Computed values

fluorine-terminated m-HfO₂(001) with a bridging F density of 7.6 nm⁻², Hf atom (bonded to 4 N, and to O and F of the surface) of intact adsorbed Hf(NMe2)4, adsorbed at an areal density of 0.95/nm² / PBEsol ΔSCF on r2SCAN+rVV10 geometries (remark: its lab check passed, but had no case like this; one of several forms of this termination; the surface is metastable, as it has a lower form; its calibration, in a metal, may not carry over; less sure for a transition metal in a compound) / core-level Hf 4f7/2 binding energy (from the vacuum level of the adsorbate-free surface, calibrated to one measured line): 21.25 eV